When SrRhGe2Si (I4mm) is calculated with r2SCAN, the lattice parameter along the a axis is 4.420 Å and the lattice constant c is 9.950 Å.
When the (001) surface of Au5Zn2 (C2/c) (11.0 Å film) is calculated with r2SCAN, the E_vac − E_F is 4.7 eV.
When the (010) orthorhombic ordered W0.6Mo0.4 surface (Fmmm) (t_film = 4.5 Å) is calculated with r2SCAN, the N(E) within ~0.2 eV of E_F is 0.937 states/eV per atom.
When a sheet of AgSbGa2S5 (P3m1) (1 layer) is calculated with rev-vdW-DF2, the energy of cleavage is 0.3 J m⁻².
We ran HSE06 on the (100) surface of monoclinic PdAuAg intermetallic (C2) (t_film = 4.6 Å) (remark: doubtful: it includes the strain energy of another functional's geometry) and found that its specific surface energy is 1.0 J m⁻².
We ran r2SCAN+rVV10 on monoclinic scandium chromium fluoride Sc2CrF8 (C2/m) (remark: doubtful) and found that its m_h* (harmonic average over directions) is 3.407 m_0.
When fluorine at the nitrogen position (F_N) (site 2 of 3) in hexagonal niobium molybdenum nitride Nb2MoN3 (P-6m2) (on 1 of 24 sublattice sites) is calculated with r2SCAN+SOC, the N(E) within ~0.4 eV of E_F is 0.465 states/eV per atom.
We ran r2SCAN0 on phosphorus at the oxygen position (P_O) (2-fold site) in clinopyroxene NaInGe2O6 (on 1 of 24 sublattice sites) and found that its calculated largest gap near E_F is 3.598 eV, its calculated energy gap between occupied and unoccupied states is 3.598 eV, its total magnetization of the cell is 1 μ_B and its largest local spin magnetic moment μ_spin is 0.453 μ_B.
When the (100) orthorhombic Ga3NAsSb surface (Imm2) (t_film = 7.5 Å) is calculated with r2SCAN, the E_vac − E_F is 4.5 eV.
When triclinic SnGe2SiSeS7 (P1) is calculated with PBEsol, the polycrystalline longitudinal elastic wave velocity v_l is 3.289 km s⁻¹, the transverse sound velocity v_t of the polycrystalline aggregate is 1.935 km s⁻¹ and the θ_D from elastic constants is 219.5 K.
We ran AM05 on BaSnS3 (Pm-3m) and found that its N(E) within ~0.4 eV of E_F is 0.480 states/eV per atom.
When monoclinic ZrTiGe4O12 (C2) is calculated with r2SCAN0, the calculated largest gap near E_F is 6.493 eV and the calculated energy gap between occupied and unoccupied states is 6.493 eV.
When indium at the nickel position (In_Ni) in CaF2-type NiSi2 (on 1 of 16 sublattice sites) is calculated with PBEsol, the substitution energy E_sub is 4.9 eV.
When Zr2Nb (P4/nmm) is calculated with r2SCAN, the N(E) within ~0.2 eV of E_F is 1.380 states/eV per atom.
When a neutral vacant sulfur site (Va_S) (site 1 of 4) in a sheet of hafnium platinum sulfide Hf3PtS8 (supercell of 36 atoms) is calculated with r2SCAN, the electron affinity is 5.7 eV.
When monoclinic CdAl4As4S (Cm) is calculated with r2SCAN, the m_h* (harmonic average over directions) is 0.325 m_0 and the median energy of optical excitations is 5.005 eV.
We ran mTASK on the (11-20) surface of FrLuS2 (R-3m) (6.0 Å film) and found that its VBM depth below vacuum is 3.7 eV.
When a neutral native lithium interstitial (Li_i) in monoclinic lithium manganese fluoride Li2MnF5 (C2/c) (pure-element reservoirs, 32-atom supercell) is calculated with r2SCAN+rVV10, the formation energy E_f is -2.8 eV.
We ran r2SCAN on the (110) surface of orthorhombic BaIrIn2 intermetallic (Cmcm) (t_film = 8.2 Å) and found that its N(E) within ~0.2 eV of E_F is 0.743 states/eV per atom.
When antiperovskite MgCo3C (Pm-3m) is calculated with optPBE-vdW, the N(E) within ~0.4 eV of E_F is 0.899 states/eV per atom, the spin polarization near the Fermi level is -25.19 % and the largest local spin magnetic moment μ_spin is 0.381 μ_B.
When trigonal ZrNb2Si2C5 (P3m1) is calculated with r2SCAN, the N(E) within ~0.4 eV of E_F is 0.271 states/eV per atom.
When a neutral V-on-Mg antisite (site 3 of 3) in Mg6VFeO8 (P4/mmm) (32-atom cell, from the pure elements) is calculated with LDA (remark: doubtful: it includes the strain energy of another functional's geometry), the formation energy E_f is 2.6 eV.
We ran HSE06 on a neutral vacant calcium site (Va_Ca) in orthorhombic calcium copper oxide CaCuO2 (Cmmm) (pure-element reservoirs, 32-atom supercell) (remark: doubtful: it includes the strain energy of another functional's geometry) and found that its formation energy E_f is 8.0 eV.
We ran PET-OMat-S (machine-learned potential) on a neutral vacant scandium site (Va_Sc) (site 1 of 3) in orthorhombic scandium gallium nitride Sc5GaN6 (Pmmm) (pure-element reservoirs, 48-atom supercell) and found that its formation energy E_f is 8.6 eV.
When a slab model of the (010) surface of Ni3AsS (slab thickness of about 13 Å, indexed in the ordered cell, S atoms nearest the surface replaced with Se) is calculated with PBEsol, the E_vac − E_F is 4.6 eV.
We ran r2SCAN on aluminum at the tin position (Al_Sn) (site 3 of 3) in monoclinic bismuth tin arsenide Bi2Sn3As6 (Cm) (on 1 of 9 sublattice sites) (remark: doubtful: this method may have relaxed the cell to another structure than the given one) and found that its N(E) within ~0.4 eV of E_F is 0.255 states/eV per atom.
We ran r2SCAN on monoclinic Pd2Ag5 intermetallic (C2/m) and found that its lattice parameter along the a axis is 9.018 Å, its unit-cell parameter b is 4.041 Å and its lattice constant c is 6.404 Å.
We ran DD-r2SCANH on monoclinic Li2ZnGeS4 (Pc) and found that its calculated largest gap near E_F is 4.624 eV and its calculated energy gap between occupied and unoccupied states is 4.624 eV. In the lab, it shows a band gap of 3.49 eV (β, monoclinic).
When orthorhombic LaPtNi3Pd intermetallic (Imma) is calculated with r2SCAN, the formation enthalpy is -0.5 eV per atom.
When Ni substituting for Al in GdAlO3 perovskite (Pnma) (1 in 8) is calculated with DD-PBE0, the calculated energy gap between occupied and unoccupied states is 2.897 eV, the total magnetization of the cell is 57 μ_B and the largest local spin magnetic moment μ_spin is 6.932 μ_B.
When LaAgCu (C2/m) is calculated with PBEsol, the frequency of the lowest Γ-point optical mode (negative values denote imaginary frequencies) is 62.38 cm⁻¹.
When carbon at the nitrogen position (C_N) (site 1 of 4) in monoclinic InAl2N2As (Cm) (on 1 of 12 sublattice sites) is calculated with vdW-DF2 (remark: doubtful: it includes the strain energy of another functional's geometry), the substitution energy E_sub is 1.9 eV.